Calculated properties

Sc4COS2 (space group P2/m)
functional: r2SCAN meta-GGA
absorption cross section per particle volume (C_abs/V) for a small sphere immersed in water, 400 to 700 nm: 17 μm²/μm³
absorption cross section per particle volume (C_abs/V) for a small sphere immersed in water, 700 to 1350 nm: 18 μm²/μm³